Calculated properties

With r2SCAN+rVV10, we obtain for tetragonal potassium lithium lanthanum telluride KLiLaTe4 (P4/nmm, #129) a DOS at the Fermi level of 0.29 per eV per atom.
Calculations on Mg2Ir2Zn3 (C2/m) with r2SCAN yield a DOS at the Fermi level of 0.26 per eV per atom.
Calculations on monoclinic lanthanum yttrium phosphide La3YP4 (P2/c, #13) with r2SCAN+rVV10 yield a DOS at the Fermi level of 0.028 per eV per atom.
With r2SCAN, we obtain for hexagonal Rh-Pb compound RhPb (P6/mmm, #191) a DOS at the Fermi level of 0.32 per eV per atom.